First-principles data

Within AM05, ZrNiAs (P63/mmc) is found to have a volume per atom of 15.6 Å^3/atom.